DFT results

Ca₂YMg (space group P4mm, #99) by r2SCAN -> energy of formation 0.00 eV/atom
Sr4Ru6O18Cl (space group I23) by r2SCAN -> energy of formation -1.81 eV/atom
Mg₂Pt₃In₂ (space group R3̄m, #166) by r2SCAN -> energy of formation -0.71 eV/atom
M-type holmium tantalate by r2SCAN -> energy of formation -3.59 eV/atom
Mg₆RhAu₃ (space group P2₁/m, #11) by r2SCAN -> energy of formation -0.51 eV/atom
PaRuP (space group P6̄m2, #187) by r2SCAN -> energy of formation -1.09 eV/atom
TlLaO (space group P4/nmm, #129) by r2SCAN -> energy of formation -2.26 eV/atom
Sr₂AcAlO₅ (space group I4/mcm, #140) by r2SCAN -> energy of formation -3.31 eV/atom
Rb₃CrV₂O₈ (space group P3̄m1, #164) by r²SCAN+U -> energy of formation -2.39 eV/atom
CeMn₂UO₈ (space group I4̄, #82) by r²SCAN+U -> energy of formation -2.69 eV/atom
SrCuBiSb (space group P4/nmm, #129) by r²SCAN+rVV10 -> energy of formation -0.57 eV/atom
Ba₃CrPu₂O₉ (space group P3m1, #156) by r²SCAN+U -> energy of formation -3.12 eV/atom
CsKCd₂F₆ (space group P4/mmm, #123) by r2SCAN -> energy of formation -2.71 eV/atom
Cr₂TaS₆ (space group C2/m, #12) by r²SCAN+rVV10 -> energy of formation -0.95 eV/atom
La₄Mg₃ (space group I4/mmm, #139) by r2SCAN -> energy of formation -0.04 eV/atom
Cd₂OSe (space group Cmc2₁, #36) by r2SCAN -> energy of formation -0.90 eV/atom
Ca5In2 (space group R-3m) by r2SCAN -> energy of formation -0.42 eV/atom
NiCuAs (space group P4/nmm) by r2SCAN -> energy of formation -0.13 eV/atom
Tl2USi4O12 (space group C2/c) by r2SCAN -> energy of formation -2.76 eV/atom
Ag₅Zn₂F₁₂ (space group C2/m, #12) by r2SCAN -> energy of formation -1.66 eV/atom
Hf₃TaGa₂ (space group Fmm2, #42) by r2SCAN -> energy of formation -0.44 eV/atom
In₂GaSn₃ (space group Cmmm, #65) by r2SCAN -> energy of formation 0.15 eV/atom
K2Li2PuS4 (space group C2/m) by r2SCAN -> energy of formation -1.66 eV/atom
Ca3Mg7Pd4 (space group C2/m) by r2SCAN -> energy of formation -0.49 eV/atom
K₂GeF₄ (space group Cmcm, #63) by r2SCAN -> energy of formation -2.68 eV/atom
Ni₂Zr₃B₂N₃ (space group I4/mmm, #139) by r2SCAN -> energy of formation -1.28 eV/atom
NaTlCa₂O₄ (space group Imma, #74) by r2SCAN -> energy of formation -2.19 eV/atom
Tl6Si2O7 (space group P-3) by r2SCAN -> energy of formation -1.71 eV/atom
BaSr₃Nb₄O₁₂ (space group P4/mmm, #123) by r2SCAN -> energy of formation -3.10 eV/atom
La₂MgBi₅ (space group Cmmm, #65) by r²SCAN+rVV10 -> energy of formation -0.66 eV/atom
Fr₂RbAmF₆ (space group R3̄m, #166) by r2SCAN -> energy of formation -3.31 eV/atom
Rb₂NiSnBr₆ (space group Fm3̄m, #225) by r²SCAN+U+rVV10 -> energy of formation -1.23 eV/atom